Calculations on the reaction Si(SiH3)4(g) → Si(SiH3)3* + SiH3* (dissociative adsorption) at the two atoms of one dimer (bare Si and bare Si) on silicon (001)-2x1 passivated with hydrogen except at the sites involved (2.36 nm² supercell) with RPBE//r²SCAN+rVV10 (remark: not checked against measurements) yield an adsorption energy prior to reaction (negative values indicate binding) of 0.48 eV and a reaction energy relative to the separated reactants of -1.24 eV. With r2SCAN meta-GGA, we obtain for Al on Y's site next to interstitial O in cubic Y2O3 [Ia-3] (charge +2, C1 symmetry, atom: the defect's Al, with 5 O as neighbours) a highest single-atom vibrational wavenumber with all other atoms frozen of 503 cm-1, a single-atom vibrational frequency along the axis of intermediate stiffness with all other atoms frozen of 432 cm-1 and a lowest principal Einstein frequency of the atom with the rest of the lattice held fixed of 370 cm-1. Calculations on Ir on In's site in bixbyite In2O3 [Ia-3] (charge +2, spin 1, on the In site with 6 O at a mean 2.18 Å, about Ci symmetry, nucleus: In with 6 O at 2.12 to 2.28 Å, 3.37 Å from the atom with the most spin, mean of 2 alike) with HSE06 hybrid DFT (remark: the isotropic part lacks core polarization) yield a ¹¹⁵In HFC tensor principal value closest to zero of -9.19 MHz, a ¹¹⁵In A-tensor principal component (middle in magnitude) of -10.2 MHz and an A(¹¹⁵In) principal value (largest in magnitude) of -10.4 MHz. Calculations on Cd incorporated on the In sublattice neighboring a P-on-In antisite in InP (indium(III) phosphide) (charge +1, Cs symmetry, local vibrational mode: the 7th highest of 9 found about its light atoms, in a phonon gap) with r2SCAN meta-GGA (remark: its lab check passed, but had no case like this; further local modes may be missing) yield a harm. freq. of 193 cm-1. Calculations on an O atom (in C5MoO5; bonded to C; O-C 1.16 Å; one of 3 alike) of reacted Mo(CO)6 (split into C5MoO5 (on Pd) and CO (on Pd)) on bare Pd(111) (coverage 0.95 per nm²) with RPBE ΔSCF on r²SCAN+rVV10 geometries (remark: not checked against measurements; other products may be lower) yield a core-level shift (CLS) of O 1s, after addition of the surface's pre-adsorption work function, with respect to O bound to C in the free hexacarbonylmolybdenum(0) molecule of -3.24 eV. With r2SCAN meta-GGA, we obtain for an O atom (bonded to 3 Ga; 3.25 Å from the defect) at an O vacancy holding one H (charge -1; as H on metal; the missing O was bonded to 2 Ga and 1 Zn; nearest metals Ga at 1.9 Å, Zn at 2.1 Å, Ga at 2.6 Å, Zn at 3.0 Å and Zn at 3.1 Å) in amorphous Ga-Zn mixed oxide with a molar Ga-to-Zn ratio of 1:1 (remark: such values missed their lab check; a learned potential made the glass; metals trap two of the electrons) a C_Q(¹⁷O) of 4.96 MHz and a η_Q of 0.33. Calculations on Si-O bond breaking by H₃PO₄(aq) in SiO₂ modeled as a Si(OSiH₃)(OH)₂-OSiH₃ cluster (no further explicit waters, etchant at 1 mol/L, associative path) with PBE0-D3(BJ)/SMD//B3LYP-D4 (remark: this method missed its lab check) yield a ΔG of the reactant complex vs. separated reactants (25 °C) of 11.0 kJ mol⁻¹, a ΔG‡(TS1) vs. separated reactants (Si–O formation + H transfer, 25 °C) of 75.0 kJ mol⁻¹, a G(adduct intermediate) − G(separated reactants) at 25 °C of 64.1 kJ mol⁻¹ and a relative free energy of the product complex (PC) at 25 °C, with the sum of the isolated reactants set to zero of 20.2 kJ mol⁻¹. Calculations on an O atom (bonded to 2 In and 2 Zn; 2.91 Å from the defect) at interstitial H (charge -1; as a hydroxyl; nearest metals Zn at 2.4 Å, Zn at 2.5 Å, Zn at 2.5 Å, Zn at 2.6 Å and In at 3.0 Å) in amorphous In-Zn oxide (In:Zn = 2:1) with LAK on r²SCAN geometries (remark: such values missed their lab check; a learned potential made the glass; it may ionize in a larger cell; metals trap two of the electrons, and in HSE06 such forms are almost never as stable as charge +1) yield a C_Q(¹⁷O) of -2.33 MHz. Calculations on a Zn atom (neighbours O at 1.89, 1.93, 1.96 and 2.06 Å; nearest metal Zn at 2.68 Å; 2.51 Å from the defect) at interstitial H (charge +1; as a hydroxyl; nearest metals Zn at 2.3 Å, Zn at 2.5 Å, Zn at 2.5 Å, Zn at 2.5 Å and In at 2.6 Å) in amorphous In-Zn mixed oxide with a molar In-to-Zn ratio of 1:3 with r2SCAN meta-GGA (remark: not checked against measurements; a learned potential made the glass; without the cell's charged background, about 0.2 eV higher per unit of positive charge; with the core hole its sign may differ) yield a Zn 1s BE shift (initial state only) vs. mean Zn BE of the defect-free film of 0.31 eV and a Zn 1s binding energy shift without final-state effects, relative to the same atom in the absence of the defect of 0.61 eV. Calculations on the reactant complex of the gas-phase abstraction Al(CH3CH(CH3)O)(CH3)2 + H → Al(CH3CH(CH3)O)(CH2)(CH3) + H2 (spin multiplicity 2) with r²SCAN-D4//ωB97X-D3(BJ) (remark: not checked against measurements) yield an enthalpy relative to the separated reactants at 298 K of -50.0 kJ mol⁻¹. Calculations on Mn incorporated on the In sublattice in ZnInGaO₄ (IGZO) [R3m, #160] (modeled as ordered, net defect charge +1 e, N↑ − N↓ = 3) with r2SCAN meta-GGA yield a Mn displacement from the ideal lattice site of 0.00 Å. Calculations on P_ad on free-standing ML phosphorene with r²SCAN+rVV10 (remark: such values missed their lab check) yield a transition level ε(0/-) measured down from the CBM of 0.03 eV.